ωB97X-D3(BJ) gives the gas-phase ligand exchange HfH3F + BH3 → HfH4 + BH2F a r_Hf–H (new bond in product 1) of 1.85 Å, a Mayer bond order of the new Hf-H bond in the first product of 0.96, a q_Hirshfeld(Hf) in product 1 of 0.76 e, a length of the new boron–fluorine bond in the second reaction product of 1.32 Å, a Mayer's bond order for the new boron-fluorine bond in the second-listed product of 1.21 and a Hirshfeld charge on B in the second product of 0.26 e.